Computed values

Calculations on a neutral Ge vacancy (site 1 of 3) in SiGe [P63mc] (36-atom cell, Ge-rich) with LDA (remark: doubtful: it includes the strain energy of another functional's geometry) yield a defect formation energy of 3.27 eV.
Calculations on a neutral Mg vacancy (site 3 of 3) in SrMg₃SnN₄ [Cm] (cell size N_atoms = 27) with M08-HX yield a calculated gap between filled and empty levels of 1.760 eV, a net spin moment of the cell of 2 μB and a largest spin moment on one atom of 0.502 μB.
With SCAN+rVV10, we obtain for a (010)-oriented CsAuClF₂ surface [C2/m] (9.8 Å thick film) an ionization energy of 6.47 eV.
With r²SCAN, we obtain for a (112̄0)-oriented Zr₂Pd₃NiAl₂ surface [P3m1] (4.2 Å thick film) a work function of 4.34 eV.
Calculations on a thin film exposing the (101̄1) face of Ti₃In₂ (approx. thickness: 8 Å, orientation: {411} (parent cubic basis)) with r²SCAN yield a density of states within about 0.2 eV of the Fermi level of 0.643 states/eV per atom, a spin polarisation near the Fermi level of 9.75 % and a largest spin moment on one atom of 0.884 μB.
With LDA, we obtain for the (110) surface of ScV2 [I4/mmm] (9.0 Å film) a work function of 4.20 eV.
Calculations on a neutral Ga interstitial in ordered GaTe₀.₃₇₅Se₀.₁₂₅S₀.₅ [P1] (32-atom supercell, elemental reference states) with GAM (remark: doubtful: it includes the strain energy of another functional's geometry) yield a defect formation energy of 1.91 eV.
Calculations on a neutral Zn-on-Ge antisite in Y3PdZn3Ge2 [P31m] (54-atom cell, from the pure elements) with PET-OMat-S (machine-learned potential) yield a defect formation energy of 1.25 eV.